DFT results

PBEsol + Boltzmann transport gives GaCu2Sr (R-3m) (remark: the same calculation in r2SCAN missed its lab check) a ρ_a(673 K), phonon-limited of 22.0 μΩ·cm, a c-axis phonon-limited resistivity at 673 K of 141 μΩ·cm and a direction-averaged phonon-limited resistivity at 673 K of 30.6 μΩ·cm.
transition-state theory on ωB97M-V//r2SCAN+rVV10 gives the etch step (*O)3SiCl + H2O(g) → (*O)3Si(OH) + HCl(g) (H2O replacing Cl) on α-cristobalite SiO2(101) with an Cl coverage of 4.9 nm⁻² (1.63 nm² surface cell) (remark: r2SCAN+rVV10 missed its lab check on barriers; a higher saddle may lie on the way) a log10 of the rate per vacant site in s⁻¹ for barrier crossing from the gas phase, 1 Torr and 25 °C of -9.1, a log10 of the rate per vacant site in s⁻¹ for barrier crossing from the gas phase, 1 Torr and 250 °C of -4.4, a log10 of the rate per vacant site in s⁻¹ for barrier crossing from the gas phase, 1 Torr and 600 °C of -1.7, a log10(k/s⁻¹) from the adsorbed state at 25 °C of -3.6 and a log10(k/s⁻¹) from the adsorbed state at 250 °C of 2.8.
LAK on r2SCAN geometries predicts that a Ga atom (with a share of the trapped electrons; neighbours O at 1.88, 1.91 and 2.00 Å; nearest metal Zn at 2.38 Å; 1.34 Å from the defect) at an O vacancy holding one H (charge -1; as H on metal; the missing O was bonded to 2 Ga and 2 Zn; nearest metals Ga at 1.3 Å, Zn at 1.8 Å, Zn at 2.1 Å, Zn at 3.2 Å and Zn at 3.4 Å) in amorphous Ga-Zn-O with Ga:Zn = 1:1 (remark: such values missed their lab check; a learned potential made the glass; metals trap two of the electrons, and in HSE06 such forms are almost never as stable as charge +1) has a nuclear quadrupole coupling constant C_Q of ⁷¹Ga of -27.4 MHz and a quadrupole asymmetry parameter η of 0.53.
a collision-limit estimate on ωB97M-V//PBE0-D3(BJ) gives the gas-phase reaction SnMe2(OMe)2 → SnMe2(OMe) + OMe (remark: not checked against measurements) a log10 of an upper bound on the high-pressure rate constant in s⁻¹ at 200 °C of -17.6, a log10 of an upper bound on the high-pressure rate constant in s⁻¹ at 300 °C of -11.2 and a log10 of an upper bound on the high-pressure rate constant in s⁻¹ at 400 °C of -6.7.
r²SCAN gives the H–H complex (H_i–H_i) in θ-aluminum(III) oxide (C2/m) (charge 0, Cs symmetry, local vibrational mode: the highest of 5, mainly a stretch of H-H) a harmonic vibrational frequency of 4413 cm^-1 and an ω_harm (H → D at both defect H sites) of 3122 cm^-1.
TASK on r2SCAN+rVV10 geometries gives a short-circuited capacitor of tetragonal P4mm KNbO3(001) with Rh-terminated RhAl(001) electrodes (thickness 17 cation planes, terminated by KO, RhAl in the CsCl structure strained to match the ferroelectric, abrupt junctions, single-domain state) (remark: the same calculation in r2SCAN+rVV10 missed its lab check; the electrode is strained by up to 5.6%; carriers spilled into the film in r2SCAN+rVV10, so barriers and fields reflect a pinned band edge, not the interface; includes any change in the interface's bonding) a ferroelectric modulation of the electron barrier height (polarisation away from minus towards the electrode) of 1.01 eV.
HSE06 on r2SCAN+rVV10 geometries gives sphalerite-type Ga0.75Sc0.25N with In occupying 12.5% of the cation sublattice (unstressed, disorder represented by a single Ga30Sc12In6N48 quasirandom cell) (remark: not checked against measurements) an E − E_wz of 55.0 meV per formula unit.
HSE06 gives substitutional H on an O site (H_O) in low-density amorphous InGaZnO4 (4.75 g/cm³) (site-averaged value) (remark: a learned potential made the glass; not checked against measurements; the RPA puts such levels lower in energy; some of its traps are shallow in r2SCAN, and may ionise in a larger cell) a transition level (1+/1-) below E_c of -0.32 eV and a (+1/-1) charge transition level below the conduction band minimum, after any downhill hop in each charge state of -0.47 eV.
PBEsol (partly with r2SCAN force constants) + T-matrix and Boltzmann transport gives the Li interstitial (Li_i) in wurtzite beryllium monoxide (q = +1, defect density 1×10²⁰ cm⁻³, without phonon-carrier scattering) (remark: the same calculation in r2SCAN missed its lab check on dopants that give free carriers; the defect's scattering is probably a little low) a ⟨τ_ph-def⁻¹⟩ at 3 THz of 0.13 ns⁻¹, a ⟨τ_ph-def⁻¹⟩ at 4 THz of 0.44 ns⁻¹, a ⟨τ_ph-def⁻¹⟩ at 6 THz of 2.4 ns⁻¹, a ⟨τ_ph-def⁻¹⟩ at 8 THz of 8.4 ns⁻¹, a ⟨τ_ph-def⁻¹⟩ at 12 THz of 69 ns⁻¹ and a ⟨τ_ph-def⁻¹⟩ at 16 THz of 96 ns⁻¹.
scalar-relativistic CCSD(T) predicts that an isolated pair of neutral B and Ne atoms (lowest electronic state found, relative to the separate atoms) (remark: not checked against measurements; less sure, as one determinant describes the pair poorly) has an interatomic potential energy U(r) at r = 0.35 Å of 410.5 eV.
HSE06 gives a Ga atom occupying a Si lattice site (Ga_Si) in 4H-carborundum (hexagonal Si site, spin moment 1 μB in charge state 0 and 0 μB in charge state -1) (remark: such values missed their lab check) a 0 K emission peak width (FWHM) for capture of a CBM electron by the 0 charge state of 0.38 eV.
ωB97M-V//r2SCAN+rVV10 gives the reaction N-H* + Hf(MeCp)2Me2 → N-Hf(MeCp)2Me* + CH4 (Hf(MeCp)2Me2 = dimethylbis(methylcyclopentadienyl)hafnium) on amorphous Si3N4 with 4.3 NH2 and 4.3 NH per nm² (2.33 nm² cell) (remark: not checked against measurements; its edge-sharing tetrahedra may be unusually reactive; one patch of a glass that a learned potential made; the slab has a lower form) a ΔE_rxn (separated reactants → adsorbed products) of -2.35 eV, a reaction energy to the fully separated products, referenced to the separated reactants of -2.13 eV and a desorption energy E_des of the gas-phase product of 0.22 eV.
PBEsol gives N-doped tetragonal (P42/nmc) Hf0.5Zr0.5O2 with N on 9.38% of anion sites and charge-compensating O vacancies on 4.69% of O sites (unstressed, disorder represented by a single Hf16Zr16O55N6 quasirandom cell) (remark: not checked against measurements) an ε_∞ (mean) of 5.70.
DD-PBE0 on HSE06 geometries predicts that antisite Al on the N sublattice (Al_N) in AlN (aluminium nitride) (charge 0, spin 1, about C3v symmetry, nucleus: Al with 3 N at 1.86 to 1.87 Å and 1 Al at 2.32 Å, 2.32 Å from the atom with the most spin, mean of 3 alike) (remark: the isotropic part lacks core polarization) has a ²⁷Al Fermi contact coupling A_iso of 114 MHz and a ²⁷Al anisotropic hyperfine constant b (A∥ = a + 2b) of 14.0 MHz.
PBEsol on HSE06 geometries gives the Y–vacancy complex (Y_Hf–v_O) in baddeleyite-type hafnium(IV) oxide (charge 0, spin 1/2, on the O site with 3 Hf at a mean 2.08 Å, about C1 symmetry, nucleus: Hf with 6 O at 2.04 to 2.23 Å, 3.45 Å from the atom with the most spin) (remark: hardly checked against measurements for such a metal; the orbital term is left out, and may be large; the isotropic part lacks core polarization) an A_iso(¹⁷⁷Hf) of 87.4 MHz and a ¹⁷⁷Hf dipolar HFC A_dip (A∥ = A_iso + 2A_dip) of 10.4 MHz.
rev-vdW-DF2 predicts that the dissociation step *CNH → *NH + *C on the (110) facet of CoAl terminated by both Al and Co has a r(C···N) of the scissile bond in the transition structure of 1.83 Å, a TS imaginary mode frequency with a frozen slab (absolute value) of 405 cm^-1, a net adsorbate charge at the transition state from Bader analysis of -2.20 e and a zero-point energy contribution to the forward activation barrier of -0.01 eV.
PBEsol ΔSCF on r2SCAN+rVV10 geometries predicts that a C atom (bonded to H and 2 C; one of 3 alike) of intact adsorbed benzaldehyde on bare TiN(100) (coverage 0.86 per nm²) (remark: its lab check passed, but had no case like this) has a C 1s core-level binding energy relative to E_F (calibrated against one experimental peak) of 284.69 eV.
ωB97M-V//ωB97X-D3(BJ) predicts that gaseous RuS⁺ (sextet, cation of: ruthenium monosulfide) (remark: the doublet is spin-contaminated, so the true gap may differ much; a ground state's spin is unsure) has an electronic energy of the doublet state relative to the sextet state of 0.41 eV.
RPBE ΔSCF on r2SCAN+rVV10 geometries gives a Zn atom (bonded to 3 Ir of the surface) of the adsorbed product of the step ZnEt* → Zn* + Et* (earlier: ZnEt2 dissociates at its bond to Et) on pristine iridium (111) substrate (adsorbate coverage of 0.98 per nm²) (remark: its lab check passed, but had no case like this; its calibration, in a metal, may not carry over; the product may have lower forms) a Zn 2p3/2 core-level binding energy relative to E_F (calibrated against one experimental peak) of 1021.11 eV.
rev-vdW-DF2 predicts that Sc on W's site in free-standing monolayer 2H-WSe2 (remark: such values missed their lab check) has a donor level (1+/0) above E_v of -0.18 eV, a donor level (1+/0) below E_c of 1.78 eV, a (+1/0) charge transition level relative to the vacuum level of -5.50 eV, an acceptor level (0/1-) above E_v of 0.66 eV, an acceptor level (0/1-) below E_c of 0.94 eV and a (0/-1) charge transition level relative to the vacuum level of -4.65 eV.
rev-vdW-DF2 predicts that Ni-substituted Ru(10-10) (one host atom replaced in the top layer) has a z(Ni) − z(top atoms of clean surface) of -0.11 Å, a displacement Δr of Ni from its nominal lattice site of 0.11 Å, a r(Ni–nearest Ru) of 2.55 Å, a Bader charge on Ni of -0.03 e and a maximum relaxation distance of any host atom of 0.03 Å.
ωB97M-V//ωB97X-D3(BJ) gives gaseous GaH3(CO) (name: carbonyltrihydridogallium) a hydrogen 1s content of the orbital vacated by vertical electron removal of 66 %, a gallium 4p content of the orbital vacated by vertical electron removal of 27 %, an ionized-orbital character not attributable to occupied free-atom shells (vertical ionization) of 4 % and a r_rms (ionized orbital, vertical ionization) of 1.7 Å.
PBE0-D3(BJ) predicts that gaseous Mg(SH)2 has a dipole moment of the molecule, μ of 0.77 D, a highest occupied molecular orbital (HOMO) energy of -7.31 eV, a theoretical H-L gap of 5.76 eV, a ZPE of 45.4 kJ mol⁻¹, an entropy at 298 K and standard pressure of 321 J/(mol K) and a harmonic wavenumber of the strongest infrared band of 569 cm^-1.
RPBE//rev-vdW-DF2 gives SiClF adsorbed on Mo/Si-terminated tetragonal MoSi2(110) (remark: the same calculation in rev-vdW-DF2 missed its lab check) a formation energy relative to HF(g), SiH4(g), HCl(g) and H2(g) of -2.16 eV.
DD-r2SCAN + one-dimensional multiphonon theory with HSE06 coupling predicts that a single vacancy (v_Ge) in Ge (germanium) (total spin moment of 2 μB in the -2 charge state and 1 μB in the -3 charge state) (remark: the spin is unsure; from an extrapolated curve; other routes probably dominate; such values missed their lab check badly, and real capture can be far faster) has a direct NMP electron capture cross section, 300 K, charge state -2 of 6.1e-17 cm².
r2SCAN+rVV10 gives the reaction Si2H6(g) → Si2H5* + H* (dissociative adsorption) at neighbouring atoms of two dimers in one row (bare Si and bare Si) on clean Si(001) 2×1 (2.36 nm² surface cell) a d(Si–Si) at the TS (bond formed) of 2.98 Å, a TS distance between the H and Si atoms that become bonded of 1.83 Å, a TS bond length of the Si–H bond that is cleaved of 1.62 Å and a lower limit of the transition-state imaginary frequency of 81 cm^-1.
PBEsol on rescaled r2SCAN geometries gives an unsupported 1.37-nm-thick nanosheet with (111) faces, made of Mo (molybdenum) (Im-3m) (number of atomic layers: 15, T: 300 K, transport axis: [10-1]) (remark: not checked against measurements) a ballistic conductance per unit width for a Fermi level shift of -0.2 eV of 11.4 G₀/nm, a ballistic conductance per unit width for a Fermi level shift of -0.1 eV of 9.37 G₀/nm, a ballistic conductance per unit width for a Fermi level shift of +0.1 eV of 8.47 G₀/nm and a ballistic conductance per unit width for a Fermi level shift of +0.2 eV of 7.47 G₀/nm.
r²SCAN predicts that the Ni interstitial (Ni_i) in rutile tin(IV) oxide (remark: a lower state may be missing) has a number of singly occupied orbitals in the +3 charge state of 1, a number of singly occupied orbitals in the +2 charge state of 2, a local magnetic moment on the Ni atom in charge state +3, within its PAW sphere of 0.83 μ_B and a local magnetic moment on the Ni atom in charge state +2, within its PAW sphere of 1.59 μ_B.
r2SCAN+rVV10 predicts that Hf0.5Zr0.5O2 + 6.25 at.% Gd + 6.25 at.% Ta (cation basis), orthorhombic Pbca, antipolar (unstressed, disorder represented by a single Hf14Zr14Gd2Ta2O64 quasirandom cell) has an effective CN of Gd of 6.8, an average bond length of Gd of 2.291 Å, an effective CN of Hf of 6.8, an average bond length of Hf of 2.136 Å, an effective CN of Zr of 6.8 and an average bond length of Zr of 2.148 Å.
LDA gives perovskite SrHfO3 ((001) film at -2% biaxial strain, space group P21/m, pseudocubic axes a ≤ b, single domain at 0 K and fixed strain) (remark: not checked against measurements) an effective dielectric constant perpendicular to the film plane over a ±1 MV/cm field range of 32.8, an out-of-plane induced polarization at 1 MV/cm of 2.82 μC cm⁻² and an out-of-plane energy storage density at 1 MV/cm of 1.41 J/cm³.
RPBE//rev-vdW-DF2 gives CH3C(O)NC* dissociation into CH3CO* and CN* on Rh(111) (remark: not checked against measurements) a ΔE of reaction with adsorbates at infinite separation of 0.52 eV.
HSE06 predicts that a P atom occupying a Se lattice site (P_Se) in cristobalite-like germanium(IV) selenide (I-42d) (remark: the host's gap may be too narrow; not checked against measurements) has a donor level (1+/0) above E_v of 0.58 eV, a donor level (1+/0) below E_c of 1.89 eV, an acceptor level (0/1-) above E_v of 1.17 eV and an acceptor level (0/1-) below E_c of 1.31 eV.